DFT results

Calculations on an isolated neutral B–N atom pair (energies in the center-of-mass system, collision at zero impact parameter, lowest state found) with scalar-relativistic MP2 (remark: not checked against measurements) yield a distance of closest approach (at 3000 eV) of 0.0970 Å.

With optB88-vdW//rev-vdW-DF2, we obtain for SiH3F* → SiH3* + F* on the Si-terminated CoSi2(111) surface (remark: the same calculation in rev-vdW-DF2 missed its lab check) an activation barrier from the adsorbed reactant of 0.85 eV and an energy of the transition state relative to the gas-phase reactant of 0.55 eV.

Calculations on Lu2Ni2In [Cmmm] (relaxed using the r2SCAN functional, c the shortest axis and b the longest) with LAK yield a mean Fermi velocity of 6.19 ×10⁵ m/s.

Calculations on the reaction Si-O + H2O → Si-OH + H-O of one molecule with one Si-O bond in glassy Al2SiO5 (single site picked for low TS energy, d(Si–O) = 1.57 Å, attacked Si coordination 4 O, leaving O coordination 1 Si + 1 Al, ∠Si–O–Al = 147°) with r2SCAN+rVV10 (remark: barely checked against measurements; a learned potential made the glass; other bonds change too; probably about 0.2 eV too low, to judge by coupled cluster on molecules; the search is unsure in glasses with a metal; the attacked bond doesn't fully break) yield a transition-state energy (relative to the free gas and the empty glass) of -0.37 eV.